RbLaS2 in R-3m, neutral La-on-Rb antisite, under -2% of biaxial strain in the (0001) plane, 28-atom cell by PBE+D4 (remark: doubtful) -> net spin moment of the cell 0.000 μB
NaBiTeSe in P3m1, #156, Pb on the Na site (5-fold site), 1 in 8 by PBE (remark: doubtful) -> net spin moment of the cell 0.076 μB, largest spin moment on one atom 0.009 μB